First-principles data

At the r2SCAN meta-GGA level, Sr2YPSe6 (Cmc21) shows a calculated minimum direct energy gap of 1.75 eV.
At the HSE06 hybrid DFT level, monoclinic barium indium oxide (Ba8In6O17) (C2/m) shows a calculated minimum direct energy gap of 1.67 eV.
According to HSE06 hybrid DFT, In2TeSe (P-6m2) has a calculated minimum direct energy gap of 0.70 eV.
At the HSE06 hybrid DFT level, NaSrMgBiTe (P4/nmm) shows a calculated minimum direct energy gap of 1.43 eV.
At the HSE06 hybrid DFT level, trigonal Ba2IrO9Ta2Tl (P-3m1) shows a calculated minimum direct energy gap of 3.15 eV.
According to r2SCAN+rVV10, monoclinic lanthanum ruthenium fluoride (LaRuF7) (P2/c) has a calculated minimum direct energy gap of 0.85 eV.
According to HSE06 hybrid DFT, SrMg2RuH8 (P-3m1) has a calculated minimum direct energy gap of 4.30 eV.
At the HSE06 hybrid DFT level, Rb2SrMn4P4 (Amm2) shows a calculated minimum direct energy gap of 1.07 eV.
At the HSE06 hybrid DFT level, Ba2NiThO6 (Fm-3m) shows a calculated minimum direct energy gap of 2.82 eV.
At the HSE06 hybrid DFT level, Hg3IrO6 (R-3c) shows a calculated minimum direct energy gap of 1.61 eV.
According to r2SCAN meta-GGA, monoclinic lanthanum scandium nitride (La2ScN3) (C2/m) has a calculated minimum direct energy gap of 0.20 eV.
According to HSE06 hybrid DFT, Ge2RuO6 (P-31m) has a calculated minimum direct energy gap of 1.55 eV.
At the HSE06 hybrid DFT level, HgSeS3 (P31) shows a calculated minimum direct energy gap of 2.41 eV and a calculated E_g (with SOC) of 2.37 eV.
At the HSE06 hybrid DFT level, Be2AlCN (P3m1) shows a calculated minimum direct energy gap of 4.47 eV.
According to HSE06 hybrid DFT, orthorhombic SSi (Cmcm) has a calculated minimum direct energy gap of 0.86 eV.
According to HSE06 hybrid DFT, Co3AuO6 (P2/m) has a calculated minimum direct energy gap of 2.58 eV and a density of 6.41 g/cm³.
At the HSE06 hybrid DFT level, monoclinic gadolinium oxide (GdO2) (C2/m) shows a calculated minimum direct energy gap of 5.74 eV.
At the r2SCAN+U level, monoclinic Fe8Ni3O18Te (Pc) shows a calculated minimum direct energy gap of 1.97 eV.
At the r2SCAN meta-GGA level, orthorhombic silver ruthenium tantalum oxide (AgRuTaO5) (Pca21) shows a calculated minimum direct energy gap of 0.43 eV.
At the r2SCAN+rVV10 level, Y4TiF16 (P-1) shows a calculated minimum direct energy gap of 5.24 eV.
At the HSE06 hybrid DFT level, rhombohedral gadolinium protactinium oxide (GdPaO4) (R-3m) shows a calculated minimum direct energy gap of 5.04 eV.
According to r2SCAN+U, monoclinic Co2Li2Mn3O16TiZn4 (P21) has a calculated minimum direct energy gap of 2.06 eV.
At the r2SCAN+rVV10 level, monoclinic S5SbScSn (C2/m) shows a calculated minimum direct energy gap of 0.89 eV.
At the r2SCAN+rVV10 level, monoclinic ErO5SbZr (C2/c) (remark: 4f levels left out) shows a calculated minimum direct energy gap of 3.24 eV.
According to HSE06 hybrid DFT, rhombohedral Al3BC4Si (R3m) has a calculated minimum direct energy gap of 3.13 eV.
At the HSE06 hybrid DFT level, orthorhombic magnesium scandium zirconium oxide (MgSc2ZrO6) (Ibca) shows a calculated minimum direct energy gap of 5.89 eV and a calculated E_g (with SOC) of 5.89 eV.
At the HSE06 hybrid DFT level, tetragonal B2Be3O11Sc2Sr2 (I-4m2) shows a calculated minimum direct energy gap of 5.78 eV.
At the HSE06 hybrid DFT level, Na2SnOsO6 (P21/c) shows a calculated minimum direct energy gap of 1.09 eV.
According to r2SCAN+rVV10, trigonal GeIn2Te4 (P-3m1) has a calculated minimum direct energy gap of 1.12 eV.
According to r2SCAN+rVV10, rhombohedral AgS6Sb2Ta (R-3m) has a calculated minimum direct energy gap of 0.07 eV.
According to HSE06 hybrid DFT, monoclinic vanadium molybdenum oxide (V4Mo3O19) (P21/m) has a calculated minimum direct energy gap of 3.35 eV.
At the HSE06 hybrid DFT level, RbKLiAlF6 (Pnma) shows a calculated minimum direct energy gap of 9.98 eV and a calculated E_g (with SOC) of 9.98 eV.